DFT results

With GLLB-SC, we obtain for monoclinic GaAlO3 [P21, #4] (uniaxial [100] strain of -0.75%) (remark: doubtful) a hole effective mass mh* harmonically averaged over directions of 4.638 mₑ.
With GGA-PBEsol, we obtain for NaBiS2 [I41/amd] a hole effective mass mh* harmonically averaged over directions of 0.130 mₑ.
With GGA-PBE, we obtain for Ag2La2Si3O10 [I4/mmm] a hole effective mass mh* harmonically averaged over directions of 1.957 mₑ.
With r²SCAN, we obtain for WMoS2Se2 [Pm] a hole effective mass mh* harmonically averaged over directions of 0.779 mₑ.
With DFT-LDA, we obtain for trigonal ScGe2SbSe5 [P3m1, #156] a hole effective mass mh* harmonically averaged over directions of 0.937 mₑ.
With GGA-PBE, we obtain for Sb2AsPO10 [C2] (remark: doubtful) a hole effective mass mh* harmonically averaged over directions of 2.386 mₑ.
With GGA-PBEsol, we obtain for zircon-type ZrSiO4 (ε_biax = +1.5% in the (100) plane, all other strains zero) a hole effective mass mh* harmonically averaged over directions of 2.389 mₑ, an E_strained − E_unstrained of 8.047 meV per atom and a mean in-plane normal stress in the tension-positive convention of 8.093 GPa.
With r²SCAN, we obtain for Cd4Se3Te [Cm] (+1.12% shear strain between [010] and [100]) a hole effective mass mh* harmonically averaged over directions of 0.228 mₑ, an E_strained − E_unstrained of 0.131 meV per atom and a shearing stress (τ) of 0.122 GPa.
Calculations on orthorhombic tellurium tetrafluoride [P212121, #19] (shear strain of +4.5% between the [001] and [010] directions) with PBE+D3(BJ) yield a hole effective mass mh* harmonically averaged over directions of 0.709 mₑ, an E_strained − E_unstrained of 1.773 meV per atom and a shearing stress (τ) of 0.768 GPa.
Calculations on TiSiO4 [P321] with r²SCAN (remark: doubtful) yield a hole effective mass mh* harmonically averaged over directions of 2.319 mₑ.
With GGA-PBE, we obtain for trigonal NaAgCl2 [P-3m1, #164] (-0.75% isotropic strain within the (0001) plane) a hole effective mass mh* harmonically averaged over directions of 1.366 mₑ.
Calculations on tetragonal BaPbHf2O6 [P4/mmm, #123] with r²SCAN (remark: doubtful) yield a hole effective mass mh* harmonically averaged over directions of 1.607 mₑ.
Calculations on MgZnSSe [Pmm2] (-1% uniaxial strain along [001]) with GGA-PBE yield a hole effective mass mh* harmonically averaged over directions of 0.444 mₑ, an E_strained − E_unstrained of 0.303 meV per atom and a uniaxial stress σ (positive in tension) of -0.383 GPa.
With r2SCAN+rVV10, we obtain for GeSe2 [Ibam] (remark: doubtful) a hole effective mass mh* harmonically averaged over directions of 1.412 mₑ.
Calculations on cubic spinel zinc indate (uniaxially strained by +2% along [110], zero transverse strain) with GGA-PBEsol (remark: doubtful) yield a hole effective mass mh* harmonically averaged over directions of 1.562 mₑ.
Calculations on 10H-silicon carbide [P3m1, #156] (uniaxially strained by +3.6% along [1-100], zero transverse strain) with r²SCAN yield a hole effective mass mh* harmonically averaged over directions of 0.546 mₑ and a uniaxial stress σ (positive in tension) of 17.51 GPa. When unstrained SiC (phase not stated) is measured, the hole mass is 1 m_e (mean value).
With r²SCAN, we obtain for monoclinic ScInO3 [C2/m, #12] a hole effective mass mh* harmonically averaged over directions of 2.748 mₑ.
Calculations on In3Ga2P4As [R3m] (-1.5% uniaxial strain along [0001]) with GGA-PBE yield a hole effective mass mh* harmonically averaged over directions of 0.167 mₑ, an E_strained − E_unstrained of 2.035 meV per atom and a uniaxial stress σ (positive in tension) of -1.706 GPa.
Calculations on monoclinic Ge7Se6Te [C2/m, #12] with LAK yield a hole effective mass mh* harmonically averaged over directions of 0.069 mₑ.
With GGA-PBEsol, we obtain for cubic CsKTeCl6 [F-43m, #216] (uniaxially strained by +2% along [110], zero transverse strain) (remark: doubtful) a hole effective mass mh* harmonically averaged over directions of 2.496 mₑ.
Calculations on hexagonal InAlO3 [P63/mmc, #194] (+2% isotropic strain within the (0001) plane) with GGA-PBEsol yield a hole effective mass mh* harmonically averaged over directions of 1.373 mₑ, an E_strained − E_unstrained of 8.343 meV per atom and a mean in-plane normal stress in the tension-positive convention of 5.907 GPa.
With PBE+D3(BJ), we obtain for Al3PAs2 [P3m1] a hole effective mass mh* harmonically averaged over directions of 0.277 mₑ, a polycrystalline shear modulus in the Voigt-Reuss-Hill approximation of 42.41 GPa, an isotropic Young's modulus in the Voigt–Reuss–Hill (VRH) scheme of 107.7 GPa, an elastic modulus C11 of 143.2 GPa and an elastic modulus C12 of 50.00 GPa.
Calculations on tetragonal Li5PH2 [P4/mmm, #123] with PBE+D3 (remark: doubtful) yield a hole effective mass mh* harmonically averaged over directions of 0.454 mₑ.
Calculations on hexagonal SiSbAsO7 [P63, #173] (+1.6% isotropic strain within the (11-20) plane) with GGA-PBE yield a hole effective mass mh* harmonically averaged over directions of 3.009 mₑ, an E_strained − E_unstrained of 2.891 meV per atom and a mean in-plane normal stress in the tension-positive convention of 2.296 GPa.